DFT results

## fcc cobalt(111), 6.0 Å thick film
DFT-PBEsol results
average DOS within approximately ±0.2 eV of the Fermi level: 1.269 states/eV per atom
spin polarization near the Fermi level: -76.63 %
maximum local spin moment: 1.723 Bohr magnetons

## Sr2PdZnSi6 in Cm, (010) surface, 6.6 Å film
WC results
remark: doubtful
average DOS within approximately ±0.2 eV of the Fermi level: 0.348 states/eV per atom

## MoTi(100) in Cmmm, orthorhombic, 9.5 Å thick film
DFT (LDA) results
average DOS within approximately ±0.2 eV of the Fermi level: 1.346 states/eV per atom

## ε-FeSi-type nickel monosilicide(001), 8.9 Å thick film
vdW-DF2 results
average DOS within approximately ±0.2 eV of the Fermi level: 0.316 states/eV per atom

## austenite (iron), (001)-oriented surface, 3.5 Å thick film
DFT-PBEsol results
remark: not the ground state
average DOS within approximately ±0.2 eV of the Fermi level: 0.960 states/eV per atom
spin polarization near the Fermi level: -49.18 %
maximum local spin moment: 2.777 Bohr magnetons

## TiAl2, (010) film, about 12 Å thick, with Ir for the outermost Al
WC results
average DOS within approximately ±0.2 eV of the Fermi level: 0.773 states/eV per atom

## CoNiCu in P3m1
DFT-r2SCAN results
average DOS within approximately ±0.2 eV of the Fermi level: 0.918 states/eV per atom
Fermi velocity averaged over the Fermi surface: 3.448 10⁵ m/s
spin polarization near the Fermi level: -69.43 %
maximum local spin moment: 1.905 Bohr magnetons

## L12 Ni3Fe in Pm-3m, (111) surface, 10.2 Å film
revPBE results
average DOS within approximately ±0.2 eV of the Fermi level: 0.846 states/eV per atom
spin polarization near the Fermi level: -64.36 %
maximum local spin moment: 3.000 Bohr magnetons

## PtSeTe in P3m1, trigonal, sheet, 2 layers thick
PBE+D3(BJ) results
average DOS within approximately ±0.2 eV of the Fermi level: 0.343 states/eV per atom

## Al2Cu, (001) film, about 13 Å thick ({111} on the underlying cubic axes), with Ni for the outermost Cu
optB86b-vdW results
average DOS within approximately ±0.2 eV of the Fermi level: 0.426 states/eV per atom

## gold(110), 17.2 Å thick film
DFT-r2SCAN results
average DOS within approximately ±0.2 eV of the Fermi level: 0.283 states/eV per atom

## SnCdSb2 in R3m, rhombohedral
DFT-r2SCAN results
average DOS within approximately ±0.2 eV of the Fermi level: 0.173 states/eV per atom
Fermi velocity averaged over the Fermi surface: 4.494 10⁵ m/s

## HfSiO in P4/nmm, (100) surface, 8.2 Å film
rev-vdW-DF2 results
remark: doubtful
average DOS within approximately ±0.2 eV of the Fermi level: 0.352 states/eV per atom

## aluminum
WC results
average DOS within approximately ±0.2 eV of the Fermi level: 0.390 states/eV per atom
Fermi velocity averaged over the Fermi surface: 14.99 10⁵ m/s

## B20 MnSi in P213, (001) surface, 6.8 Å film
DFT-PBE results
average DOS within approximately ±0.2 eV of the Fermi level: 0.604 states/eV per atom
spin polarization near the Fermi level: -30.24 %
maximum local spin moment: 2.685 Bohr magnetons

## L12 ZnPt3(111), 4.5 Å thick film
DFT-PBEsol results
average DOS within approximately ±0.2 eV of the Fermi level: 1.065 states/eV per atom